MEAM (force field) gives Fe<sub>4</sub>CoNi [Pm] (applied [100]–[010] shear of +4.5%) an E(ε) − E(0) of 4.327 meV atom⁻¹ and a shearing stress of 2.646 GPa. PET-OMat-S (machine-learned potential) gives LaCu3Pt2 [P6/mmm] (+1.6% uniaxial strain along [1-100]) an E(ε) − E(0) of 1.567 meV atom⁻¹ and an applied uniaxial stress (σ > 0 for tension) of 1.784 GPa. PBE predicts that SnSiSe<sub>4</sub> [C2] (-4.5% biaxial (010) strain at constant perpendicular cell length) has an E(ε) − E(0) of 14.82 meV atom⁻¹ and a mean biaxial stress (tension positive) of -1.722 GPa. PET-OMat-S (machine-learned potential) predicts that In<sub>3</sub>As<sub>2</sub>Sb [P3m1] (-0.75% axial strain in the [11-20] direction) has an E(ε) − E(0) of 0.348 meV atom⁻¹ and an applied uniaxial stress (σ > 0 for tension) of -0.431 GPa. GFN1-xTB (tight binding) gives Ti<sub>2</sub>CN [P4/mmm] (-0.8% axial strain in the [100] direction) an E(ε) − E(0) of 0.562 meV atom⁻¹ and an applied uniaxial stress (σ > 0 for tension) of -2.604 GPa. RPBE gives rosiaite-type SrSb<sub>2</sub>O<sub>6</sub> (-3.6% biaxial strain parallel to (0001)) an E(ε) − E(0) of 33.39 meV atom⁻¹ and a mean biaxial stress (tension positive) of -9.645 GPa. PET-OMAD-S+D3(BJ) (machine-learned potential) predicts that tetragonal BaO2 [I4/mmm] (+1.8% shear strain between [001] and [100]) has an E(ε) − E(0) of 0.440 meV atom⁻¹ and a shearing stress of 0.506 GPa. PET-MAD-S 1.6 (machine-learned potential) predicts that YNbO<sub>4</sub> [P2/c] (+2.4% biaxial (001) strain at constant perpendicular cell length) has an E(ε) − E(0) of 14.54 meV atom⁻¹ and a mean biaxial stress (tension positive) of 7.402 GPa. PBEsol gives In<sub>2</sub>Ga<sub>3</sub>Al<sub>3</sub>N<sub>8</sub> [Pm] (-1% biaxial strain parallel to (001)) an E(ε) − E(0) of 2.911 meV atom⁻¹ and a mean biaxial stress (tension positive) of -3.790 GPa. PET-MAD-S 1.6 (machine-learned potential) gives low quartz (SiO<sub>2</sub>) (+3% axial strain in the [0001] direction) an E(ε) − E(0) of 3.553 meV atom⁻¹ and an applied uniaxial stress (σ > 0 for tension) of 3.010 GPa. PBEsol gives t-HfO<sub>2</sub> (uniaxial ε_[100] = +1.6%, ε<sub>⊥</sub> = 0) an E(ε) − E(0) of 3.262 meV atom⁻¹ and an applied uniaxial stress (σ > 0 for tension) of 5.919 GPa. EAM (force field) gives NiCuAl2 [P2/m] (+0.5% biaxial strain in the (001) plane) (remark: doubtful: it relaxed to a cell whose proportions differ from the given one's by over 8%) an E(ε) − E(0) of 0.363 meV atom⁻¹ and a mean biaxial stress (tension positive) of 0.816 GPa. MEAM (force field) gives MnCo [R-3m] (-1% uniaxial strain along [11-20]) an E(ε) − E(0) of 0.659 meV atom⁻¹ and an applied uniaxial stress (σ > 0 for tension) of -1.861 GPa. BLYP predicts that Cs<sub>5</sub>ClBr<sub>4</sub> [I4/m] (applied [100]–[001] shear of +4.5%) has an E(ε) − E(0) of 1.373 meV atom⁻¹ and a shearing stress of 0.191 GPa. PBE gives Hf3TiN4 [Pmm2] (-2.25% uniaxial strain along [001], other dimensions held) an E(ε) − E(0) of 9.655 meV atom⁻¹ and an applied uniaxial stress (σ > 0 for tension) of -12.28 GPa. PET-OMAD-S (machine-learned potential) gives Ta2O5 [Pmmn] (+1.5% uniaxial strain along [001]) (remark: doubtful) an E(ε) − E(0) of 3.543 meV atom⁻¹ and an applied uniaxial stress (σ > 0 for tension) of 4.610 GPa.